Simulation summary

m-HfO2, Hg dopant on a Hf site, charge -3, spin 1/2, about C1 symmetry, nucleus: O with 3 Hf at 2.03 to 2.15 Å, 2.55 Å from the atom with the most spin by DD-PBE0 on HSE06 geometries (remark: this charge is never the stable one) -> isotropic ¹⁷O hyperfine coupling a -67.5 MHz, axial ¹⁷O hyperfine coupling b (A∥ = a + 2b) -4.90 MHz, quadrupole coupling eQVzz/h of ¹⁷O -0.80 MHz, net spin on the atom (in its Voronoi cell) 0.057 electrons